First-principles data

Calculations on a sheet of GeSSe (two layers, parallel, S over Se) with PBE+D3(BJ) yield a bilayer binding energy of 0.224 J m-2.
With r2SCAN, we obtain for NiCoAs2 [P-3m1, #164] an atomic volume of 13.8 Å3/atom.
Calculations on ZrLu [P-3m1, #164] (superlattice with a 4 + 4 repeat) with PBE yield a density of states N(E) averaged over approximately EF ± 0.4 eV of 1.307 states/eV per atom.
With PBE+D3(BJ), we obtain for a freestanding sheet of GaInTe2 (bilayer, parallel stacking, Te over Ga) (remark: doubtful) an ionisation energy of 4.89 eV.